Computed values

Crystal & Symmetry & Case & Functional & Remark & Result \\
\hline
Sn on Ga's site with added H near the interface of amorphous HfO2 on amorphous InGaZnO4 & - & 2.9 Å into the amorphous InGaZnO4 from interface 1 & r²SCAN & one site in one model; not checked against measurements & H binding energy relative to interstitial H 5.8 Å into a-InGaZnO4, positive if bound, EF at the VBM of a-InGaZnO4 -0.31 eV; binding energy (positive if bound) relative to interstitial H 5.8 Å into the amorphous InGaZnO4, Fermi level at mid-gap of amorphous InGaZnO4 -0.31 eV; hydrogen binding energy with respect to interstitial H 5.8 Å into amorphous InGaZnO4 (positive = bound), Fermi level at the conduction-band minimum of amorphous InGaZnO4 -0.31 eV \\
fluorinated α-Al2O3(0001) with 15.3×10¹⁴ F/cm² & - & ligand transfer F* + SiHCl(CH3)2 → Cl* + SiHF(CH3)2, which hands Cl to a top Al atom (originally bonded to 3 O and 3 F), surface unit cell of 1.37 nm² & r2SCAN+rVV10 & - & chlorine-aluminum distance in the transition-state geometry, for the bond that forms 2.28 Å; silicon-fluorine distance in the transition-state geometry, for the bond that forms 1.97 Å; interatomic Si-Cl distance in the activated complex (bond cleaved by the reaction) 2.67 Å; r‡(F-Al), shorter of two cleaved bonds 1.82 Å; F-Al interatomic distance at the saddle point, longer of two bonds the reaction breaks 2.36 Å; minimum possible magnitude of the TS imaginary frequency 138 cm^-1 \\
A-type La2O3 & - & Zr(La), total spin moment of 1 μB in the 0 charge state and 0 μB in the -1 charge state & r²SCAN & the host also self-traps holes; such energies were too low in their lab check & vertical PL energy, valence band hole captured by the defect at q = -1 3.33 eV \\
Ge & Fd-3m & recoiling Ge atom, bonded to 4 Ge, 144-atom cell at 0 K, kicked along [-1 -0.32 -0.49], 54° from pointing at a bonded neighbour, on a line that passes 0.6 Å from the Ge atom 4.7 Å ahead, one trajectory after a recoil of 14.3 eV & r²SCAN & not checked against measurements & excess energy of the relaxed damaged cell over the undamaged cell 6.01 eV \\
adsorbed Cl atom on W(110) & - & - & optB88-vdW//rev-vdW-DF2 & the same calculation in rev-vdW-DF2 missed its lab check on binding energies & harmonic Gibbs free energy of adsorption at 10 Pa and 200 °C -3.17 eV; harmonic Gibbs free energy of adsorption at 10 Pa and 300 °C -2.96 eV; harmonic Gibbs free energy of adsorption at 10 Pa and 400 °C -2.75 eV \\
a-InGaZnO (In:Ga:Zn = 2:1:2) & - & Ga atom (bonded to 5 O; 2.52 Å from the defect) at interstitial H (charge +1; as a hydroxyl; nearest metals Zn at 2.4 Å, In at 2.5 Å, Ga at 2.5 Å, Ga at 2.5 Å and Zn at 2.6 Å) & HSE06 on r2SCAN geometries & such values missed their lab check; a learned potential made the glass & C_Q(⁷¹Ga) 12.0 MHz \\
Ni(CH3CH(CH3)NC(CH3)NC(CH3)CH3)(iPr-amd) adsorbed on Ni-terminated δ-Ni2Si(100) (axes b < a < c) & - & iPr-amd: N,N'-diisopropylacetamidinate & RPBE//rev-vdW-DF2 & the same calculation in rev-vdW-DF2 missed its lab check; some starts fell apart, so it may be short-lived & formation energy w.r.t. Ni(s) + CH4(g) + NH3(g) + H2(g) 18.52 eV \\
Rh2MoO6 (rhodium molybdenum oxide) & P42/mnm, tetragonal & relaxed using the r2SCAN functional & r2SCAN + Boltzmann transport with a constant mean free path & this method missed its lab check; it has a gap, or nearly one, in some functional, so may be no metal; the mean Hall coefficient's sign depends on the scattering that is assumed & weak-field ordinary Hall coefficient at 295 K with the magnetic field along the a axis 16.7 ×10⁻¹⁰ m³/C; low-field ordinary RH (295 K, H ∥ c) -3.62 ×10⁻¹⁰ m³/C; directional mean of the ordinary Hall coefficient for ωcτ ≪ 1 at 295 K (RH < 0 for electrons) 9.91 ×10⁻¹⁰ m³/C \\
reaction AlH(EtCp)* → Al(EtCp)* + H* on Al-terminated RuAl(100) & - & - & r2SCAN+rVV10//rev-vdW-DF2 & the same calculation in rev-vdW-DF2 missed its lab check & activation energy from the adsorbed reactant 0.89 eV \\
amorphous ternary oxide containing gallium and zinc in a mole ratio of 1 to 1 & - & O atom (neighbours Ga at 1.86 Å (which has 3 O), Zn at 1.90 Å (4 O), Zn at 1.94 Å (5 O); 2.87 Å from the defect) at an O vacancy (charge +1; the missing O was bonded to 2 Ga and 1 Zn; nearest metals Ga at 1.6 Å, Zn at 2.6 Å, Ga at 2.7 Å, Ga at 3.1 Å and Zn at 3.2 Å) & LAK on r2SCAN geometries & a learned potential made the glass; this form is never the stable one in HSE06 & integrated s spin density within the atom's PAW sphere 0.007 electrons; p-projected spin density integrated over the atomic PAW sphere 0.061 electrons \\
InGaZnO4 (indium gallium zinc oxide) & P2/m, monoclinic & H(i), no cation disorder, lowest-energy geometry found on the diffusion pathway & r²SCAN & a rival form or path lies close; not checked against measurements & Ω_rel for q = +1 with EF at the valence-band maximum 6.1 Å3; relaxation volume in charge state +1 with the Fermi level at the conduction band minimum 9.3 Å3 \\
gas-phase dissociative electron attachment e⁻ + PH2(NHMe) → PH(NHMe) + H⁻ & - & - & CCSD(T)//ωB97X-D3(BJ) & not checked against measurements & 0 K thermochemical limit for the reaction 2.48 eV \\
Mg-doped polar orthorhombic Hf0.5Zr0.5O2 (Pca2₁) with Mg on 6.25% of cation sites and charge-compensating vacancies on 3.12% of O sites & - & Hf15Zr15Mg2O62 SQS (one configuration), (001) film, in-plane strain +2% biaxial, single domain, long axis labelled 1, polarization axis labelled 3 with its sense taken from the fluorite parent & r2SCAN+rVV10 & - & clamped-ion contribution to the piezoelectric constant e33 0.50 C/m²; internal-strain contribution to the piezoelectric constant e33 -1.90 C/m²; clamped-ion elastic constant C33 416 GPa \\
SiH4* → SiH3* + H* on acac-precovered Rh(111) (1.9 acac/nm²) & - & 1.57 nm² cell, acac: acetylacetonate & r2SCAN+rVV10//rev-vdW-DF2 & the same calculation in rev-vdW-DF2 missed its lab check on clean surfaces' barriers; an adsorbed state may be short-lived; it may split as it lands; the saddle is mainly another motion than the bond's breaking; the slab's lower magnetic state isn't used; the top lies below the separated reactants or products & activation energy from the adsorbed reactant -0.01 eV \\
a-InGaZnO (In:Ga:Zn = 1:2:1) & - & O atom (bonded to 3 Ga and 1 Zn; 2.78 Å from the defect) at an O vacancy (charge +2; the missing O was bonded to 3 Ga; nearest metals Ga at 2.0 Å, Ga at 2.1 Å, Ga at 2.2 Å, Zn at 2.7 Å and Zn at 3.1 Å) & LAK on r2SCAN geometries & such values missed their lab check; a learned potential made the glass & ¹⁷O NMR quadrupolar coupling parameter C_Q 2.09 MHz \\
Ag & Fm-3m & free-standing 3.08 nm thick (100) film, 15 atomic layers, 300 K, current along [001] & PBEsol + non-self-consistent spin-orbit coupling on rescaled r2SCAN geometries & not checked against measurements & Sharvin conductance per unit width 33.0 G₀/nm; specific ballistic conductance Gb/A 0.840 ×10¹⁵ S/m²; area-normalized ballistic conductance relative to bulk 0.966; σ/σ_bulk (same constant τ) 0.940 \\
manganese-doped tetragonal ZrO2 (space group P42/nmc) with Mn on 6.25% of its cation sites and compensating vacancies on 3.12% of its O sites & - & stress-free, Zr30Mn2O62 SQS supercell, one configuration & r2SCAN+rVV10 & - & volume per cation 33.42 Å3; net cell spin moment with initial moments aligned parallel 10 Bohr magnetons \\
the gas-phase reaction GaCl2(NCO) → GaCl2 + NCO & - & - & a collision-limit estimate on ωB97M(2)//PBE0-D3(BJ) & not checked against measurements & upper bound on log10(k∞/s⁻¹) at 200 °C -26.6; upper bound on log10(k∞/s⁻¹) at 300 °C -18.8; upper bound on log10(k∞/s⁻¹) at 400 °C -13.2 \\
wurtzite-type AlN(0001) capacitor with C-terminated TaC(111) electrodes at zero bias & - & thickness 8 cation planes, B1-TaC strained in plane to the ferroelectric, atomically sharp interfaces, monodomain & r2SCAN+rVV10 & not checked against measurements & zero-field Pz of the mid-film structure (layered hexagonal reference) 139.2 μC/cm²; dielectric displacement at the film centre 143.2 μC/cm²; out-of-plane strain at the film center relative to bulk with the same in-plane lattice parameters 0.3 %; mean out-of-plane polar shift between the cation and anion sublattices in the bulk 0.59 Å \\
Cu_W substitutional defect at the coincidence-site interface of tetragonal-phase WSi2(110) and Ti-terminated TiN(111) & - & 0.71 nm² of interface per solute atom, surface cell ratio 4:9, relative rotation 0.2°, residual TiN strain 1.2% / 0.4% & PBEsol & not checked against measurements; an idealized interface, with no sites tried inside the TiN & segregation energy at the most stable site, relative to a substitutional site in bulk WSi2 (negative = favorable segregation) -2.27 eV \\
gas-phase reaction WBr6 + H2O → WBr5(OH) + HBr & - & - & r2SCAN-D4//PBE0-D3(BJ) & not checked against measurements & ΔH(298 K) of reaction -6.8 kJ/mol \\
the reaction Mo(C6H6)* → Mo* + C6H6* on Mo(321) & - & - & harmonic transition-state theory on optB88-vdW//rev-vdW-DF2 & the same calculation in rev-vdW-DF2 missed its lab check on barriers; the barrier may be far too high, as the path may not begin at the reactant's lowest pose; DFT didn't follow the whole path & lg(k_fwd/s⁻¹) at 200 °C 2.0; lg(k_fwd/s⁻¹) at 300 °C 3.9; lg(k_fwd/s⁻¹) at 400 °C 5.3; log₁₀(k_−1/s⁻¹), reverse step, per site with θ = 1 for each reacting adsorbate, T = 300 °C 4.7 \\
gas-phase DEA reaction WF5Cl + e⁻ → WF5⁻ + Cl & - & - & PBE0-D3(BJ)//ωB97X-D3(BJ) & not checked against measurements & 0 K thermochemical limit for the reaction 1.04 eV \\
V_O + S near the interface of a-Al2O3 on a-InGaZnO4 & - & in the amorphous Al2O3, 5.1 Å away from interface 1 & HSE06 & one site in one model; this method missed its lab check & isotropic part of the 33S hyperfine tensor at the atom with the largest spin, charge state +3 33.0 MHz \\
GaN (P63mc) at a doping level of 2.7×10²¹ cm⁻³ (6.25% substitution of N by Se) & - & neutral dopant in a 3m configuration, repeated periodically, cell clamped at the dopant-free r2SCAN lattice & r²SCAN & not checked against measurements & average Se nearest-neighbor distance 2.306 Å; d_min(Se–NN) 2.301 Å; max. Se NN distance 2.320 Å; displacement of the Se atom from its ideal lattice site 0.01 Å; average bond length of the replaced host atom before doping 1.948 Å \\
amorphous SiO2 with 4.1 OH per nm² & - & reaction [C2H3O2]* + MoOF4 → F* + [C2H3O2]MoOF3 at a full inhibitor layer of acetic acid (bound by AcOH + OH* → C2H3O2* + H2O; 3.4 per nm²), less one molecule per cell,, 1.45 nm² cell & ωB97M-V//r2SCAN+rVV10 & not checked against measurements; from a constrained structure, not a true saddle; one patch of a glass that a learned potential made; the slab has a lower form & transition-state energy referenced to the reactants at infinite separation -0.46 eV; Ea from the adsorbed state 0.61 eV \\
H-terminated Si0.5Ge0.5(100)-(2×1) (one H per dimer atom) & - & surface Si atom (bonded to H, Si and Ge, and to C of the adsorbate; level with the adsorbate-free surface's top heavy atom) beside reacted ZnEt2 (split into C2H5Zn (on Ge) and C2H5 (on Si)), at a coverage of 0.82/nm² & PBEsol ΔSCF on r2SCAN+rVV10 geometries & its lab check passed, but had no case like this; one random arrangement of the alloy; other products may be lower & Si 2p3/2 binding energy (referenced to the vacuum level of the adsorbate-free surface, calibrated to one measured line) 104.33 eV; Si 2p3/2 CLS relative to the substrate component 0.25 eV \\
cobalt-doped Hf0.5Zr0.5O2, antipolar orthorhombic phase (Pbca), 6.25% of cation sites doped, 3.12% of oxygen sites vacant as compensation & - & stress-free, Hf15Zr15Co2O62 SQS supercell, one configuration & r²SCAN & not checked against measurements & calculated band gap Eg (counting any defect levels) 2.09 eV \\
AlN, layered hexagonal, buckling suppressed by constraint, Sc dopant on 50% of cation sites & - & -3% biaxial strain relative to the wurtzite phase's (0001) plane, one Al24Sc24N48 SQS cell & HSE06 on r2SCAN+rVV10 geometries & not checked against measurements & valence-band edge referenced to that of the wurtzite film, with anion-site alignment 1.53 eV; conduction-band edge referenced to that of the wurtzite film, with anion-site alignment -0.97 eV \\
amorphous WO3 surface bearing 4.1 OH groups per square nanometer, a model of the native oxide on W metal & - & reaction MoOF4 → MoOF3* + F*, 1.46 nm² periodic slab, gas held at 10 Pa & transition-state theory on HSE06-D3(BJ)//r2SCAN+rVV10 & r2SCAN+rVV10 missed its lab check on sticking probabilities; one patch of a glass that a learned potential made; other bonds change too; with estimated vibrations & decadic logarithm of the rate coefficient in s⁻¹ for reaction out of the adsorbed state at 250 °C 8.4 \\
wurtzite-structure ZnO & - & (0001) film, biaxial in-plane strain of -1% & r²SCAN & not checked against measurements & longitudinal wave velocity along the c axis at constant electric displacement 6.68 km s⁻¹ \\
the gas-phase reaction AlMe2Cl → AlMeCl + Me & - & - & ωB97M(2)//PBE0-D3(BJ) & not checked against measurements & bond dissociation enthalpy at 298 K 351.9 kJ/mol \\